Computed values

Q: What does optB88-vdW give for Li₂PtGa (space group F4̄3m) (-1.5% biaxial strain in the (110) plane)?
A: The density of states within about 0.2 eV of the Fermi energy is 0.334 states/eV per atom and the mean Fermi speed is 8.682 10⁵ m/s.

Task: estimate the PW91 result for Pt₂RuIrSi₄ (space group Pm) (at 12 GPa).
Answer: density of states within about 0.2 eV of the Fermi energy 0.245 states/eV per atom and maximum spin magnetic moment on a single atom 0.001 μ_B

Q: What does r2SCAN give for hcp Cd (remark: doubtful: it relaxed to a cell whose proportions differ from the given one's by over 8%)?
A: The density of states within about 0.2 eV of the Fermi energy is 0.263 states/eV per atom and the mean Fermi speed is 12.69 10⁵ m/s.

Q: What does SCAN give for CuSrH₃ (space group Pm3̄m)?
A: The density of states within about 0.2 eV of the Fermi energy is 0.049 states/eV per atom.

Task: estimate the TPSS result for LaPt₅ (space group P6/mmm).
Answer: density of states within about 0.2 eV of the Fermi energy 0.716 states/eV per atom

Q: What does LDA give for Sn₂CGe (space group R3m) (-1.5% biaxial strain in the (10-10) plane)?
A: The density of states within about 0.2 eV of the Fermi energy is 0.160 states/eV per atom, the mean Fermi speed is 4.123 10⁵ m/s, the strain-induced change in total energy is 4.393 meV per atom and the average in-plane normal stress (+ tensile, − compressive) is -2.228 GPa.

Task: estimate the LDA result for NbP (space group F4̄3m).
Answer: density of states within about 0.2 eV of the Fermi energy 1.027 states/eV per atom and mean Fermi speed 2.933 10⁵ m/s

Q: What does LDA give for CaMnO3 (space group Pm-3m) (remark: not the ground state)?
A: The density of states within about 0.2 eV of the Fermi energy is 0.420 states/eV per atom, the spin polarization ratio near the Fermi energy is 68.06 %, the maximum spin magnetic moment on a single atom is 2.418 μ_B and the relative energy vs. the P63/mmc polymorph is -28.83 meV per atom.
Experimentally, CaMnO3 (orthorhombic perovskite, Pnma) has an ordered moment of 2.75 μB (for Mn).

Q: What does PBE give for Sr₂SmIn (space group Fm3̄m)?
A: The density of states within about 0.2 eV of the Fermi energy is 3.433 states/eV per atom, the mean Fermi speed is 0.682 10⁵ m/s, the spin polarization ratio near the Fermi energy is 83.34 % and the maximum spin magnetic moment on a single atom is 5.737 μ_B.

Q: What does r2SCAN give for NaPb₃ (space group P4/mmm) (remark: doubtful)?
A: The density of states within about 0.2 eV of the Fermi energy is 0.483 states/eV per atom and the mean Fermi speed is 5.876 10⁵ m/s.

Task: estimate the WC result for WMoP₃Bi (space group Cm).
Answer: density of states within about 0.2 eV of the Fermi energy 0.203 states/eV per atom

Q: What does PBEsol give for V₃RuCN₃ (space group P3m1)?
A: The density of states within about 0.2 eV of the Fermi energy is 0.555 states/eV per atom.

Task: estimate the LDA result for NaSnNbBiO₆ (space group F4̄3m).
Answer: density of states within about 0.2 eV of the Fermi energy 0.178 states/eV per atom

Task: estimate the PBEsol result for NbTa₂ (space group P3̄m1) (on the lattice of NbW2).
Answer: density of states within about 0.2 eV of the Fermi energy 1.194 states/eV per atom

Task: estimate the vdW-DF result for EuGe2-type CaSi₂.
Answer: density of states within about 0.2 eV of the Fermi energy 0.141 states/eV per atom and relative energy vs. the R3̄m polymorph 21.84 meV per atom

Q: What does WC give for V₂SbAsS₆ (space group Cm)?
A: The density of states within about 0.2 eV of the Fermi energy is 0.532 states/eV per atom, the spin polarization ratio near the Fermi energy is 99.54 % and the maximum spin magnetic moment on a single atom is 1.965 μ_B.

Q: What does PBE+D3(BJ) give for Sr₂Ga₃Al₅ (space group P2) (at 4 GPa)?
A: The density of states within about 0.2 eV of the Fermi energy is 0.223 states/eV per atom.

Task: estimate the WC result for ScTaV2Re2 (space group Imm2).
Answer: density of states within about 0.2 eV of the Fermi energy 0.460 states/eV per atom

Q: What does LDA give for ZrS (space group P4/nmm) (-2.25% biaxial strain in the (001) plane, other dimensions held)?
A: The density of states within about 0.2 eV of the Fermi energy is 0.634 states/eV per atom, the strain-induced change in total energy is 22.82 meV per atom and the average in-plane normal stress (+ tensile, − compressive) is -9.753 GPa.

Q: What does PW91 give for RbCuAlN₂ (space group P4̄m2) (+1% biaxial strain in the (001) plane) (remark: doubtful: the run may have ended in a false, metastable or unconverged electronic or spin state)?
A: The density of states within about 0.2 eV of the Fermi energy is 0.650 states/eV per atom and the maximum spin magnetic moment on a single atom is 0.000 μ_B.

Q: What does PBE give for Co₄HfZrNi₄ (space group Cmmm)?
A: The density of states within about 0.2 eV of the Fermi energy is 1.004 states/eV per atom, the spin polarization ratio near the Fermi energy is -51.50 % and the maximum spin magnetic moment on a single atom is 1.485 μ_B.

Task: estimate the LDA result for Ni₆Ge₂P (space group P6̄2m) (+2% biaxial strain in the (0001) plane).
Answer: density of states within about 0.2 eV of the Fermi energy 0.208 states/eV per atom, strain-induced change in total energy 3.396 meV per atom and average in-plane normal stress (+ tensile, − compressive) 2.171 GPa

Task: estimate the PBEsol result for HgBa2CdO4 (space group P4/mmm) (on the lattice of HgBa2CuO4).
Answer: density of states within about 0.2 eV of the Fermi energy 0.256 states/eV per atom

Q: What does r2SCAN give for Ti₃HfCN₃ (space group R3m) (+3% biaxial strain in the (0001) plane)?
A: The density of states within about 0.2 eV of the Fermi energy is 0.367 states/eV per atom, the strain-induced change in total energy is 29.63 meV per atom and the average in-plane normal stress (+ tensile, − compressive) is 14.90 GPa.

Task: estimate the LDA result for AgCu₂Pb (space group F4̄3m) (on the lattice of AgCu2Sn).
Answer: density of states within about 0.2 eV of the Fermi energy 0.192 states/eV per atom and mean Fermi speed 12.50 10⁵ m/s

Task: estimate the LDA result for AgPd₃Zn₄ (space group R3̄m) (at 6 GPa).
Answer: density of states within about 0.2 eV of the Fermi energy 0.364 states/eV per atom

Task: estimate the PBEsol result for ZrSb₂O (space group Cmmm).
Answer: density of states within about 0.2 eV of the Fermi energy 0.678 states/eV per atom

Task: estimate the r2SCAN result for MnFePd₃Ni₃ (space group P4̄m2) (+2% biaxial strain in the (001) plane).
Answer: density of states within about 0.2 eV of the Fermi energy 0.482 states/eV per atom, spin polarization ratio near the Fermi energy -46.07 % and maximum spin magnetic moment on a single atom 3.980 μ_B

Task: estimate the PBE result for AgAl₄ (space group P6̄m2) (-1% biaxial strain in the (11-20) plane).
Answer: density of states within about 0.2 eV of the Fermi energy 0.369 states/eV per atom

Task: estimate the PBE result for Fe₂GeSi (space group P2₁) (at 1.5 GPa).
Answer: density of states within about 0.2 eV of the Fermi energy 0.856 states/eV per atom, spin polarization ratio near the Fermi energy -61.30 % and maximum spin magnetic moment on a single atom 1.087 μ_B

Q: What does PBE give for FeCo3 (space group P4/mmm)?
A: The density of states within about 0.2 eV of the Fermi energy is 1.062 states/eV per atom, the mean Fermi speed is 3.101 10⁵ m/s, the spin polarization ratio near the Fermi energy is -67.16 % and the maximum spin magnetic moment on a single atom is 2.592 μ_B.

Q: What does PBEsol give for PtAg (space group Pm) (on the lattice of AuAg)?
A: The density of states within about 0.2 eV of the Fermi energy is 0.656 states/eV per atom.